Calculated properties

Ga3PbTe4 (space group C2/m) by r²SCAN+rVV10 -> mass density 5.96 g/cm³, energy above the convex hull of competing phases 37 meV/atom, E_coh per atom 3.17 eV per atom
HgS3 (space group C2) by r²SCAN+rVV10 -> mass density 5.22 g/cm³, E_coh per atom 2.55 eV per atom
Hf3O8Te (space group P2_1/c) by r2SCAN meta-GGA -> mass density 8.84 g/cm³, energy above the convex hull of competing phases 31 meV/atom, E_coh per atom 6.77 eV per atom
Fe3Si (space group I4/mmm) by r2SCAN meta-GGA -> mass density 7.03 g/cm³, energy above the convex hull of competing phases 6 meV/atom, E_coh per atom 4.86 eV per atom, density of states at the Fermi energy 0.41 per eV per atom; vs lab value: Fe3Si (D0_3, Fm-3m): density 7.25 g/cm³ (from lattice parameters)
BaSi7P10 (space group P1) by r²SCAN+rVV10 -> mass density 2.91 g/cm³, energy above the convex hull of competing phases -42 meV/atom, E_coh per atom 4.34 eV per atom
Al2GeS2 (space group P-3m1) by r²SCAN+D4 -> mass density 2.86 g/cm³, energy above the convex hull of competing phases 85 meV/atom
O7SnZr3 (space group Pmmn) by r2SCAN meta-GGA -> mass density 6.15 g/cm³, energy above the convex hull of competing phases 57 meV/atom, E_coh per atom 6.92 eV per atom
MgNi2As2 (space group I4/mmm) by r²SCAN+rVV10 -> mass density 6.38 g/cm³, energy above the convex hull of competing phases 165 meV/atom, E_coh per atom 3.85 eV per atom, density of states at the Fermi energy 0.42 per eV per atom